Compound  Space group  Theory  Total magnetic moment per atom [μ_B/atom]
Co2CuTi3  P4/mmm, no. 123  r²SCAN  0.2